First-principles data

r2SCAN+rVV10 run on borosilicate glass with four B to 15 Si (modelled as Si30B8O72), one H2 molecule, at one cell's bottleneck, in a ring of 7 Si, 3 B and 10 O atoms, centred 2.49 Å from the nearest atom of the undisturbed glass, closest contact H to O 2.40 Å (remark: the glass is a bond-switching model; one of the path's saddles is unconfirmed, so the barrier may be too low) finished: hopping distance for the barrier crossing = 4.9 Å, maximum net host-atom displacement Δr_max for the jump = 0.0 Å, E_TS − E(shallower site) for that single hop at coarser settings = 0.18 eV, E_TS − E(deeper site) for that single hop at coarser settings = 0.21 eV
ωB97M-V//ωB97X-D3(BJ) run on gas-phase dissociative ionization e⁻ + GeMe3(OtBu) → GeMe2(OtBu)⁺ + CH3 + 2 e⁻ (remark: not checked against measurements) finished: thermochemical onset at 0 K = 9.47 eV
r2SCAN ΔSCF on r2SCAN+rVV10 geometries run on pristine rhodium (111) substrate, C atom (in C2H5Zn; bonded to 2 H, C and Zn) of reacted ZnEt2 (split into C2H5Zn (on Rh) and C2H5 (on Rh)), coverage 1.01 per nm² (remark: not checked against measurements; other products may be lower) finished: initial-state part of the C 1s shift (relative to C bonded to 2 H, C and Zn in gaseous ZnEt2, after adding the adsorbate-free surface's work function) = 0.86 eV
HSE06 run on alpha-Al2O3 (#167), Se_O center (remark: this charge state isn't settled) finished: d_min(Se–O), q = +6 = 1.67 Å, magnitude of the Se displacement from its lattice site for defect charge +6 = 1.18 Å, d_min(Se–O), q = +5 = 1.69 Å, magnitude of the Se displacement from its lattice site for defect charge +5 = 1.27 Å, d_min(Se–O), q = +4 = 1.74 Å, magnitude of the Se displacement from its lattice site for defect charge +4 = 1.26 Å
HSE06-D3(BJ)//r2SCAN+rVV10 run on GaAs(110), with one OH on each top Ga and one H on each top As, etch step *Ga + *AsH2 + HF(g) → *Ga-F + AsH3(g) (HF turning AsH2 into AsH3; once the site has reacted with 1 HF), 1.35 nm² cell (remark: not checked against measurements; the surface is metastable, as it has a lower form) finished: pre-reaction adsorption energy, negative for a bound state = -0.90 eV
transition-state theory on r2SCAN+rVV10 run on pristine (100) surface of TiN, reaction AlMe3 → C3H8Al* + H* (by C-H scission, on the surface's metal atoms; AlMe3 = trimethylaluminium), 1.16 nm² cell, gas at 10 Pa (remark: this method missed its lab check on sticking probabilities; assumes that the H is carried off) finished: log10 of the net rate per site in s⁻¹ at 150 °C, ignoring competing reactions = -8.0, log10 of the net rate per site in s⁻¹ at 250 °C, ignoring competing reactions = -4.1, log10 of the net rate per site in s⁻¹ at 350 °C, ignoring competing reactions = -1.4, log10 of the net rate per site in s⁻¹ at 450 °C, ignoring competing reactions = -0.1
HSE06 run on a-Al2O3/a-SiO2 interface with a nearby oxygen vacancy, 3.1 Å into the amorphous SiO2 from interface 1, at a site bonded to 2 Si (remark: one site in one model; includes a wider rearrangement of the stack; this method missed its lab check; includes rebonding) finished: configuration coordinate displacement ΔQ for the +2/0 transition = 22.4 amu^½ Å
r2SCAN run on a-Al2O3/a-InGa3Zn2O8 interface with a nearby oxygen vacancy, 2.3 Å into the amorphous InGa3Zn2O8 from interface 2, total charge +1, reaction: H in the O vacancy → the vacancy + H on a nearby anion (remark: one path at one site in one model; the products have a lower arrangement; not checked against measurements) finished: back-reaction barrier, E_b,rev = 0.74 eV, reaction energy = 0.49 eV
optB88-vdW//rev-vdW-DF2 run on CH3N(CH3)CH2CHN(CH2)CH3 adsorbate on the Al/Co-terminated CoAl(110) facet (remark: the same calculation in rev-vdW-DF2 missed its lab check) finished: ΔE_f (vs. CH4(g), NH3(g), H2(g)) = 4.70 eV
r2SCAN run on amorphous-phase InGaZnO4, O atom (bonded to 1 In and 2 Ga; 3.45 Å from the defect) at an O vacancy (charge +2; the missing O was bonded to 2 In and 1 Ga; nearest metals In at 2.3 Å, In at 2.5 Å, Ga at 3.0 Å, In at 3.2 Å and Ga at 3.4 Å) (remark: not checked against measurements; a learned potential made the glass; without the cell's charged background, about 0.2 eV higher per unit of positive charge; with the core hole its sign may differ) finished: initial-state O 1s core-level binding energy shift relative to the O average in the defect-free film = 0.87 eV, O 1s BE shift (initial state only, same atom, defective minus pristine) = 0.45 eV
r2SCAN run on indium gallium oxide (amorphous, 2 In per 1 Ga), O atom (bonded to 3 In and 1 Ga at 1.94 to 2.44 Å), defect-free, quenched sample 2 (remark: such values missed their lab check; a learned potential made the glass) finished: ¹⁷O quadrupolar coupling constant C_Q = 3.56 MHz, η (EFG) = 0.68
scalar-relativistic PBE0 run on an isolated pair of neutral Ga and Tc atoms, lowest electronic state found, relative to the separate atoms (remark: not checked against measurements) finished: energy relative to the separated atoms at R = 0.7 Å = 603.4 eV, energy relative to the separated atoms at R = 0.8 Å = 358.7 eV, energy relative to the separated atoms at R = 0.9 Å = 223.0 eV, energy relative to the separated atoms at R = 1 Å = 141.4 eV, energy relative to the separated atoms at R = 1.1 Å = 90.30 eV, energy relative to the separated atoms at R = 1.2 Å = 58.02 eV